Q: What does r2SCAN+rVV10 give for HfCl4 adsorbed on a full inhibitor layer of FC6H4NH2 (bound by FC6H4NH2 + OH* → C6H5NF* + H2O; 3.3 per nm²) on a-HfO2 (6.7 OH/nm²) (supercell area of 1.19 nm²) (remark: it binds more strongly between the inhibitors; one patch of a glass that a learned potential made)?
A: The shortest hafnium–fluorine distance, from the molecule to an inhibitor is 2.40 Å, the height of the precursor's Hf relative to the undisturbed layer's topmost non-H atom is 0.2 Å and the adsorbate net charge from Bader analysis is -0.01 e.